compound, symmetry, functional, remark, result, observed
Sr3CuMnO6, C2/c, Boltzmann equation in r²SCAN+U, without scattering by spins, ratio of the best direction's lattice thermal conductivity to the worst's at 300 K by the Boltzmann equation in r2SCAN+U 1.62; lattice thermal conductivity in its worst direction at 300 K by the Boltzmann equation in r2SCAN+U 3.91 W/(m K); mean lattice thermal conductivity in r2SCAN+U at 300 K 5.08 W/(m K), -
Mg2Mn3O8, P63mc, Boltzmann equation in r²SCAN+U, without scattering by spins, ratio of the best direction's lattice thermal conductivity to the worst's at 300 K by the Boltzmann equation in r2SCAN+U 2.27; lattice thermal conductivity in its worst direction at 300 K by the Boltzmann equation in r2SCAN+U 10.44 W/(m K); mean lattice thermal conductivity in r2SCAN+U at 300 K 19.3 W/(m K), -
MgFeGe₂O₆, C2/c, Boltzmann equation in r²SCAN+U, without scattering by spins, ratio of the best direction's lattice thermal conductivity to the worst's at 300 K by the Boltzmann equation in r2SCAN+U 1.63; lattice thermal conductivity in r2SCAN+U at 300 K in the worst direction 8.45 W/(m K); mean lattice thermal conductivity at 300 K by the Boltzmann equation in r2SCAN+U 10.32 W/(m K), -
CaCoGeO₄, Pnma, Boltzmann equation in r²SCAN+U, without scattering by spins, ratio of the best direction's lattice thermal conductivity to the worst's at 300 K by the Boltzmann equation in r2SCAN+U 1.78; lattice thermal conductivity in its worst direction at 300 K by the Boltzmann equation in r2SCAN+U 4.30 W/(m K); mean lattice thermal conductivity in r2SCAN+U at 300 K 6.13 W/(m K), -
BaV₃O₈, P2₁/m, Boltzmann equation in r²SCAN+U, without scattering by spins, ratio of the best direction's lattice thermal conductivity to the worst's at 300 K by the Boltzmann equation in r2SCAN+U 2.27; lattice thermal conductivity in its worst direction at 300 K by the Boltzmann equation in r2SCAN+U 0.87 W/(m K); mean lattice thermal conductivity in r2SCAN+U at 300 K 1.38 W/(m K), -
Ni₂SiO₄ (nickel(II) orthosilicate), Fd3̄m, Boltzmann equation in r²SCAN+U, without scattering by spins, ratio of the best direction's lattice thermal conductivity to the worst's at 300 K by the Boltzmann equation in r2SCAN+U 1.00; lattice thermal conductivity in its worst direction at 300 K by the Boltzmann equation in r2SCAN+U 28.49 W/(m K); mean lattice thermal conductivity in r2SCAN+U at 300 K 28.5 W/(m K), -
Tl₂Cu₃(SeO₃)₆, P1̄, Boltzmann equation in r²SCAN+U, without scattering by spins, ratio of the best direction's lattice thermal conductivity to the worst's at 300 K by the Boltzmann equation in r2SCAN+U 2.46; lattice thermal conductivity in r2SCAN+U at 300 K in the worst direction 0.85 W/(m K); mean lattice thermal conductivity at 300 K by the Boltzmann equation in r2SCAN+U 1.34 W/(m K), -
Y₂CrSbO₇, Imma, Boltzmann equation in r²SCAN+U, without scattering by spins, ratio of the best direction's lattice thermal conductivity to the worst's at 300 K by the Boltzmann equation in r2SCAN+U 1.32; lattice thermal conductivity in its worst direction at 300 K by the Boltzmann equation in r2SCAN+U 3.24 W/(m K); mean lattice thermal conductivity in r2SCAN+U at 300 K 3.70 W/(m K), -
Ni2FePdO6, R3, Boltzmann equation in r²SCAN+U, "without scattering by electrons or spins; metallic, and in good metals electrons carry most of the heat; the lattice part leaves out scattering by electrons, so may be too high", ratio of the best direction's lattice thermal conductivity to the worst's at 300 K by the Boltzmann equation in r2SCAN+U 1.01; lattice thermal conductivity in its worst direction at 300 K by the Boltzmann equation in r2SCAN+U 15.10 W/(m K); mean lattice thermal conductivity in r2SCAN+U at 300 K 15.14 W/(m K), -
beta-Cu2V2O7, C2/c, Boltzmann equation in r²SCAN+U, without scattering by spins, ratio of the best direction's lattice thermal conductivity to the worst's at 300 K by the Boltzmann equation in r2SCAN+U 1.82; lattice thermal conductivity in its worst direction at 300 K by the Boltzmann equation in r2SCAN+U 1.28 W/(m K); mean lattice thermal conductivity in r2SCAN+U at 300 K 1.83 W/(m K), -
spinel cobalt ferrite, Fd3̄m, Boltzmann equation in r²SCAN+U, without scattering by spins, ratio of the best direction's lattice thermal conductivity to the worst's at 300 K by the Boltzmann equation in r2SCAN+U 1.00; lattice thermal conductivity in its worst direction at 300 K by the Boltzmann equation in r2SCAN+U 22.41 W/(m K); mean lattice thermal conductivity in r2SCAN+U at 300 K 22.4 W/(m K), "thermal conductivity = 6.28 W/(m K) (inverse spinel, 298 K, approximate value)"
MgCo₂Mn₂O₈, Imm2, Boltzmann equation in r²SCAN+U, without scattering by spins, ratio of the best direction's lattice thermal conductivity to the worst's at 300 K by the Boltzmann equation in r2SCAN+U 1.16; lattice thermal conductivity in its worst direction at 300 K by the Boltzmann equation in r2SCAN+U 41.68 W/(m K); mean lattice thermal conductivity at 300 K by the Boltzmann equation in r2SCAN+U 44.08 W/(m K); mean lattice thermal conductivity in r2SCAN+U at 300 K in grains of 20 nm 7.8 W/(m K), -